r2SCAN predicts that an O vacancy near the interface of amorphous SiO2 on β-Ga2O3(-201) (1.0 Å into the β-Ga2O3 from interface 1, at a site bonded to 3 Ga + 1 Si) (remark: one site in one model; shallow levels aren't counted) has a stable charge with the Fermi level at the VBM of β-Ga2O3 of 2 e and a stable charge with the Fermi level at the CBM of β-Ga2O3 of 0.00 e.